DFT results

Task: estimate the DFT-PBEsol result for monoclinic cadmium mercury zinc oxide (CdHg2Zn3O6) in Cm.
Answer: volume per atom 14.1 Å³/atom

Q: What does DFT (r2SCAN) give for monoclinic lanthanum scandium indium nitride (LaSc4InN6) in C2/m?
A: The ΔEf is -1.62 eV atom⁻¹.

Task: estimate the MACE-MPA-0 (machine-learned potential) result for Sn5Ge3Pb4 in P3m1.
Answer: volume per atom 34.7 Å³/atom

Q: What does DFT-PBE give for hexagonal beryllium tantalum vanadium carbide (Be2TaVC2) in P-6m2 (-0.75% isotropic strain within the (10-10) plane)?
A: The volume per atom is 8.6 Å³/atom.